Simulation summary

interstitial O at the metastable form of the coincidence interface of Al-terminated θ-CuAl2(001) with N-terminated WC-type TaN(0001), A = 1.08 nm² per solute, coincidence lattice of 3:15 surface meshes, azimuthal rotation 15°, TaN strained by 0.1% and -3.7% by RPBE (remark: not checked against measurements; an idealized interface, with no sites tried inside the TaN; the clean interface may be only metastable; a lower structure may exist) -> segregation energy from an interstitial site in bulk CuAl2 (negative if bound) (most stable site) -0.66 eV
gaseous GeMe2, name: dimethylgermanium by CCSD(T)//ωB97X-D3(BJ) (remark: not checked against measurements) -> anion vertical detachment energy 0.58 eV